Formula & Space group & System & Functional & Result \\
\hline
PdPtNi2SiGe & P21/m, #11 & - & r²SCAN & electronic density of states near the Fermi level (within about 0.4 eV) 0.223 states/eV per atom; mixing energy relative to PdPtNi2Ge2 and PdPtNi2Si2 in the P21/m structure -0.749 meV/atom \\
B2 FeSi & - & osmium replacing iron (Os_Fe), 12.5% Os-doped & r2SCAN+SOC & electronic density of states near the Fermi level (within about 0.4 eV) 0.340 states/eV per atom \\